Calculations on a Ta_Hf center in ordered Hf0.5Zr0.5O2 [Pc, No. 7] (polar orthorhombic phase, Hf and Zr in alternate (001) planes, charge -2, spin 1/2, about C1 symmetry, nucleus: Zr with 7 O at 2.04 to 2.25 Å, 3.4 Å from the atom with the most spin) with r2SCAN on HSE06 geometries (remark: not checked against measurements; this charge is never the stable one) yield a quadrupole coupling eQVzz/h of ⁹¹Zr of 24.4 MHz.
With DD-PBE0 on HSE06 geometries, we obtain for a nearest-neighbor Al_Zr–C_O pair in monoclinic ZrO2 (charge +2, spin 1/2, on the O site with 3 Zr at a mean 2.09 Å, about C1 symmetry, nucleus: Zr with 7 O at 2.08 to 2.30 Å, 3.21 Å from the atom with the most spin) a quadrupole coupling eQVzz/h of ⁹¹Zr of -31.1 MHz and a net spin on the atom (in its Voronoi cell) of 0.015 electrons.